DFT results

- bare W(110) slab, surface W atom (bonded to H and 10 W; level with the adsorbate-free surface's top heavy atom; one of 2 alike) beside reacted PH3 (split into HP (on W) and 2 × H (on W)), surface coverage 0.88 nm⁻²: r2SCAN ΔSCF on r2SCAN+rVV10 geometries (remark: its lab check passed, but had no case like this; other products may be lower) BE(W 4f7/2) relative to the Fermi edge with single-line experimental calibration 31.21 eV, W 4f7/2 chemical shift referenced to the substrate's own W 4f7/2 line -0.19 eV, initial-state component of the W 4f7/2 binding energy shift with respect to the substrate line -0.05 eV, final-state contribution to the W 4f7/2 core-level shift relative to the substrate peak -0.14 eV